formula & space group & theory & bulk modulus B$_{0}$ [GPa] \\
\hline
HfSiC2 & P63mc & r²SCAN & 175 \\
Sc$_{2}$Se$_{2}$Te & No. 71 & LDA & 51 \\
AgAlPd$_{2}$ & No. 123 & r²SCAN & 148 \\
zinc germanium dinitride (ZnGeN$_{2}$) & No. 166 & PET-OMAD-S+D3(BJ) (machine-learned potential) & 218 \\
CdHg3S2Te2 & Amm2 & PET-OMAD-S (machine-learned potential) & 48 \\
CMgTa$_{2}$ & No. 166 & PET-OMAD-S (machine-learned potential) & 134 \\
Co$_{3}$IrSb$_{4}$Se$_{3}$Te & No. 146 & PBEsol & 125 \\
Ag$_{2}$BGaO$_{4}$ & No. 82 & MACE-MPA-0+D3(BJ) (machine-learned potential) & 133 \\
I$_{6}$MgTh & No. 162 & SevenNet-l3i5+D3(BJ) (machine-learned potential) & 10 \\
MgSe$_{3}$Zn$_{2}$ & No. 36 & PBEsol & 58 \\
MoN$_{3}$V$_{2}$ & No. 155 & HSE06 & 390 \\
B$_{3}$V & No. 166 & HSE06 & 255 \\